palladium nickel platinum silicide Pd$_2$Ni$_2$PtSi$_3$ [Pm, monoclinic]; PBEsol; formation energy -0.43 eV/atom